Computed values

Task: estimate the DFT-r2SCAN result for RbPTeO5 (space group P-1).
Answer: electron effective mass 1.90 m₀

Task: estimate the r2SCAN+rVV10 result for Rb2Tl2HgBr6 (space group C2/m).
Answer: electron effective mass 1.40 m₀

Task: estimate the DFT-r2SCAN result for KCo2Se3 (space group P21/m).
Answer: electron effective mass 8.80 m₀

Q: What does r2SCAN+rVV10 give for Sr2CaSb2 (space group P-3m1)?
A: The electron effective mass is 0.43 m₀.

Task: estimate the r2SCAN+rVV10 result for thulium(III) nitrate (Tm(NO3)3) (space group P21/c).
Answer: electron effective mass 4.20 m₀

Q: What does r2SCAN+U give for CuMnIrO6 (space group C2/c)?
A: The electron effective mass is 2.20 m₀.

Task: estimate the DFT-r2SCAN result for Na3HfF7 (space group Cm).
Answer: electron effective mass 0.64 m₀

Task: estimate the DFT-r2SCAN result for ThPu2O6 (space group P-3m1).
Answer: electron effective mass 5.50 m₀

Task: estimate the DFT-r2SCAN result for K4CaF6 (space group R-3c).
Answer: electron effective mass 0.59 m₀

Task: estimate the r2SCAN+rVV10 result for PaSe2BrCl (space group P-1).
Answer: electron effective mass 2.80 m₀

Task: estimate the r2SCAN+U result for CoFeSb4O12 (space group Cmmm).
Answer: electron effective mass 0.29 m₀

Q: What does DFT-r2SCAN give for LiCoS2 (space group P-3m1)?
A: The electron effective mass is 0.85 m₀.

Q: What does r2SCAN+rVV10 give for WMoTe4 (space group Cmm2)?
A: The electron effective mass is 0.73 m₀.

Q: What does DFT-r2SCAN give for Cs2LiCuF6 (space group P-3m1)?
A: The electron effective mass is 47.00 m₀.

Q: What does r2SCAN+rVV10 give for Ca2O(OH)2 (space group P-3m1)?
A: The electron effective mass is 0.55 m₀.

Q: What does r2SCAN+rVV10 give for Cs2NaNdBr6 (space group Fm-3m)?
A: The electron effective mass is 1.60 m₀.

Q: What does r2SCAN+rVV10 give for K2Cd2Te2S (space group C2/m)?
A: The electron effective mass is 0.26 m₀.

Task: estimate the DFT-r2SCAN result for Ca2SeF2 (space group I4/mmm).
Answer: electron effective mass 1.20 m₀

Task: estimate the r2SCAN+rVV10 result for LiBiBr4 (space group C2/m).
Answer: electron effective mass 0.47 m₀

Q: What does DFT-r2SCAN give for BaCu2GeS4 (space group I-42m)?
A: The electron effective mass is 0.43 m₀.

Task: estimate the r2SCAN+rVV10 result for C10H20CaN2O8S2 (space group P-1).
Answer: electron effective mass 5.70 m₀

Task: estimate the r2SCAN+U result for MgVO3 (space group Cmcm).
Answer: electron effective mass 4.60 m₀

Task: estimate the r2SCAN+rVV10 result for Rb2NaZrCl6 (space group Fm-3m).
Answer: electron effective mass 2.50 m₀

Task: estimate the r2SCAN+rVV10 result for C15H17N5S2 (space group P-1).
Answer: electron effective mass 10.00 m₀

Task: estimate the r2SCAN+rVV10 result for FeAs2O (space group Pmc21).
Answer: electron effective mass 0.49 m₀

Q: What does r2SCAN+rVV10 give for Cd3ZnCl8 (space group R-3m)?
A: The electron effective mass is 0.39 m₀.

Task: estimate the DFT-r2SCAN result for LaAmZr2O7 (space group Imma).
Answer: electron effective mass 21.00 m₀

Task: estimate the DFT-r2SCAN result for HgB12H12 (space group C2/c).
Answer: electron effective mass 1.70 m₀

Q: What does r2SCAN+rVV10 give for Na3SmSc2Te6 (space group C2/m)?
A: The electron effective mass is 0.60 m₀.

Q: What does DFT-r2SCAN give for HgGa2O4 (space group Fd-3m)?
A: The electron effective mass is 0.17 m₀.

Task: estimate the DFT-r2SCAN result for NaDyO2 (space group I41/amd).
Answer: electron effective mass 0.42 m₀

Task: estimate the DFT-r2SCAN result for SrAlSi5O2N7 (space group P1).
Answer: electron effective mass 0.48 m₀